Within LDA, cubic rhodium bismuth selenide (RhBiSe) (P2_13, no. 198) (at 6 GPa) is found to have a volume of 19 A^3/atom.

Within PBEsol, orthorhombic Nb3MoAl4 intermetallic (Fmm2, no. 42) is found to have a volume of 16 A^3/atom.

rhombohedral potassium hexafluoroiodate (R-3m, no. 166) was studied in LDA, where its volume equals 16 A^3/atom.

orthorhombic CFN (Pmmn, no. 59) was studied in HSE06+D3, where its volume equals 18 A^3/atom.